Simulation summary

Ga_i near the a-Al2O3/a-InGa3Zn2O8 interface, 1.8 Å into the amorphous InGa3Zn2O8 from interface 1, bonded to 4 O at charge +3, bonded to 3 O + 1 Zn at charge +1; HISS (remark: one site in one model; shallow levels aren't counted; includes a wider rearrangement of the stack; its depth differs with its charge); stable charge with the Fermi level at the VBM of amorphous InGa3Zn2O8 3 e; stable charge with the Fermi level at the CBM of amorphous InGa3Zn2O8 1 e